First-principles data

| Crystal | Functional | Remark | Adatom adsorption energy E$_{ads}$ (gas-phase atom as zero, negative if bound) [eV] |
|---|---|---|---|
| a single Cr adatom on bare GaN(10-10) | r2SCAN+rVV10 | this method missed its lab check on metal adatoms; a lower site may have been missed; the adatom is metastable, as it's lower once it enters or rearranges the surface | -2.215 |
| a single W adatom on Ta(110) with Sb in a quarter of its top layer | DFT (PBEsol) | the same calculation in r2SCAN+rVV10 missed its lab check on metal adatoms; the adatom is metastable, as it's lower once it enters or rearranges the surface; the adatom is partly embedded, or the surface buckles under it; the added element's arrangement is assumed | -6.584 |